Formula & System & Theory & Remark & Thermodynamic threshold energy at 0 K [eV] \\
\hline
RhHCl⁺ (rearranged) + H + 2e⁻ channel in the electron ionization of gas-phase RhH$_{2}$Cl & - & ωB97M-V//ωB97X-D3(BJ) & not checked against measurements; unsure, as CCSD(T) disagrees; a species has a lower, rearranged form & 10.51 \\
gas-phase dissociative ionization e⁻ + Cu(NMe2)2 → Cu(NMe2) + NMe2⁺ + 2 e⁻ & - & ωB97M-V//ωB97X-D3(BJ) & not checked against measurements; a ground state's spin is unsure; the ion is taken intact, though it has a lower isomer & 11.27 \\
reaction Ir(CO)$_{3}$(g) + e⁻ → Ir(CO)$_{2}$⁻(g) + CO(g) & - & B2GP-PLYP-D3(BJ)//ωB97X-D3(BJ) & not checked against measurements & -0.85 \\
dissociative (e,2e) reaction of gas-phase IrO$_{2}$Cl leading to neutral IrO$_{2}$ and the Cl⁺ ion & - & PBE0-D3(BJ)//ωB97X-D3(BJ) & not checked against measurements & 16.46 \\
gas-phase dissociative ionization e⁻ + GeCl3(dmp) → GeCl2(dmp) + Cl⁺ + 2 e⁻ & dmp: 3-dimethylaminopropyl & r2SCAN-D4//ωB97X-D3(BJ) & not checked against measurements & 16.65 \\
dissociative (e,2e) reaction of gas-phase AuCl(N$_{2}$) leading to neutral Au(N$_{2}$) and the Cl⁺ ion & - & ωB97M-V//ωB97X-D3(BJ) & not checked against measurements; a ligand is only loosely held, with no true bond & 17.02 \\
reaction CF$_{3}$CH$_{2}$CH$_{3}$(g) + e⁻ → CH$_{3}$CH$_{2}$CF$_{2}$(g) + F⁻(g) & parent molecule: 1,1,1-trifluoropropane & ωB97M-V//ωB97X-D3(BJ) & not checked against measurements & 2.15 \\
dissociative (e,2e) reaction of gas-phase GeClBr$_{3}$ leading to neutral GeClBr$_{2}$ and the Br⁺ ion & - & CCSD(T)//ωB97X-D3(BJ) & not checked against measurements & 14.80 \\